First-principles data

Compound & System & Functional & Remark & Result \\
\hline
gaseous Rh(acac)(C4H6)⁻ & doublet, anion of: (acetylacetonato)(butadiene)rhodium & ωB97X-D3(BJ) & - & O-Rh-O bond angle 86 degrees \\
aluminium arsenide (AlAs) & Al$_\text{As}$, charge state -2 & r²SCAN & such values missed their lab check, which had only other elements & initial-state ΔBE(Al 2p) vs. defect-free crystal (single atom at r = 0.0 Å from defect center) -3.93 eV; initial-state Al 2p BE shift vs. the perfect crystal (avg. of 4 atoms, 2.4 Å from defect center) -1.65 eV \\
the gas-phase dissociative electron attachment e⁻ + MoMeF → MoMe⁻ + F & - & PBE0-D3(BJ)//ωB97X-D3(BJ) & not checked against measurements & thermochemical threshold at 0 K 4.68 eV \\
clean Ru(0001) surface & Si atom (bonded to 3 H and N) of intact adsorbed SiH3(NiPr2), surface coverage 0.99 nm⁻² & RPBE ΔSCF on r2SCAN+rVV10 geometries & not checked against measurements; at best metastable, as a reacted form is lower; the hole is probably overscreened in this small cell; a charge-transfer final state, so the main line may lie higher & Si 2p3/2 XPS chemical shift vs. Si bonded to 3 H and N in the free SiH$_{3}$(NiPr$_{2}$) molecule, corrected by adding the work function of the surface without the adsorbate -0.44 eV \\
4-formula-unit SrTiO$_{3}$ perovskite supercell with 1 Zr substituted for Ti & film orientation: (001), biaxial strain: -2%, space group: P4, axes: pseudocubic with a ≤ b, single domain, temperature: 0 K, fixed strain & GGA-PBEsol & the same calculation in r2SCAN+rVV10 missed its lab check; for one orientation of the dopants; the cell is polar, so this may be a frozen ferroelectric's response; omits the quantum motion that keeps real SrTiO3 non-polar & avg. static dielectric constant κ 112; total (electronic + ionic) out-of-plane dielectric constant 42.5; static dielectric constant ε$_{0}$ in the a direction 147; ε$_{b}$(0) 147; c-axis static dielectric constant 42.5 \\
Al(N(CH$_{3}$)$_{2}$)3* + CuI* → Al(N(CH$_{3}$)$_{2}$)3I* + Cu* on the Al-terminated θ-CuAl$_{2}$(001) surface & - & harmonic transition-state theory on r2SCAN+rVV10//rev-vdW-DF2 & the same calculation in rev-vdW-DF2 missed its lab check on barriers; the saddle is only one stage's, and another may be higher; DFT didn't follow the whole path & log10 of the forward rate constant in s⁻¹ at 200 °C, per site at unit coverages -4.5; log10 of the forward rate constant in s⁻¹ at 300 °C, per site at unit coverages -1.7; log10 of the forward rate constant in s⁻¹ at 400 °C, per site at unit coverages 0.3 \\
bare Mo(110) & Mo atom (in C5MoO5; bonded to 5 C, and to 2 Mo of the surface) of the adsorbed product of the step Mo(CO)6 → Mo(CO)5* + CO*, coverage 0.89 per nm² & r2SCAN+rVV10 & the product may have lower forms & Mo-C bond length (min) 2.04 Å; length of the longest molybdenum–carbon bond 2.23 Å; shortest bond length Mo-Mo (to the surface) 2.63 Å; longest bond length Mo-Mo (to the surface) 2.73 Å; height along the surface normal, measured from the adsorbate-free slab's topmost heavy atom 2.1 Å \\
the gas-phase dissociative electron attachment e⁻ + PbO → Pb + O⁻ & - & ωB97M-V//ωB97X-D3(BJ) & not checked against measurements; unsure, as CCSD(T) disagrees; an atom's spin-orbit lowering may be too small & thermochemical threshold at 0 K 2.40 eV \\
bare Cu(111) & reaction Hf(NO3)4 → HfN4O12* (with its ring open) at a full inhibitor layer of butanethiol (bound by BuSH → C4H9S* + ½ H2; 6.1 per nm²), less one molecule per cell,, 1.48 nm² cell & rev-vdW-DF2//r2SCAN+rVV10 & not checked against measurements; from a constrained structure, not a true saddle; the inhibitors move aside, over an unknown barrier; the top may be a constrained point on the way into the layer & apparent activation energy relative to the separated reactants 1.57 eV \\
Ru grown pseudomorphically on Zn(0001) & 3 ML coverage & r2SCAN+rVV10 & - & work function 5.41 eV; d$_{min}$ between first-ML atoms and substrate Zn 2.68 Å; average Bader charge of the first-layer atoms -0.10 e; abs(m$_{s}$) per atom in the topmost layer, Hirshfeld partitioning 0.00 μ_B; d-band center (ε$_{d}$) of the topmost layer relative to E$_{F}$ -1.71 eV \\
hafnon (hafnium orthosilicate) & Va$_\text{O}$, charge +1, spin 1/2, about Cs symmetry, nucleus: Hf with 7 O at 2.06 to 2.22 Å, 3.12 Å from the atom with the most spin & HSE & this charge is never the stable one & net unpaired spin inside the atomic Voronoi polyhedron 0.037 electrons; integrated p spin density inside the atomic PAW sphere 0.001 electrons; N$_{d}$↑ − N$_{d}$↓ in the atom's PAW sphere 0.016 electrons \\
gaseous SO & name: sulfur monoxide & ωB97X-D3(BJ) & - & zero-point vibrational energy 0.076 eV; vibrational constant ω$_{e}$ 1220 cm-1 \\